At the DFT-r2SCAN level, tetragonal MgNiPdZn (No. 119) shows a CIELAB lightness L* of 81, a CIE 1976 a* coordinate of 0.00, a CIELAB b* of 0.00 and a CIE 1976 a,b chroma of 0.00. At the r2SCAN+rVV10 level, Ba4SrS5 (Immm) shows a bulk modulus B of 48 GPa. At the DFT-HSE06 level, triclinic K4CePu3O12 (No. 2) shows a calculated band gap of 2.4 eV. At the r2SCAN+rVV10 level, orthorhombic C3H10N2O5 (No. 33) shows an effective mass of electrons of 4.60 m₀. At the r2SCAN+rVV10 level, hexagonal SrPdSb (No. 187) shows a first-neighbor distance r(Pd–Sb) of 2.62 angstrom and a first-neighbor distance r(Sr–Pd) of 3.45 angstrom. According to DFT-r2SCAN, tetragonal Zr2FePtSb2 (No. 122) has a first-neighbor distance r(Fe–Sb) of 2.64 angstrom, a first-neighbor distance r(Zr–Fe) of 2.66 angstrom and a first-neighbor distance r(Zr–Pt) of 2.74 angstrom. At the DFT-r2SCAN level, orthorhombic Sr6Mg5In (No. 65) shows a density of states at the Fermi energy of 0.78 per eV per atom. According to DFT-HSE06, Ac2ScVO6 (P21/c) has a calculated smallest direct band-gap energy Eg,dir of 2.83 eV and a calculated electronic band gap Eg with SOC included of 2.76 eV.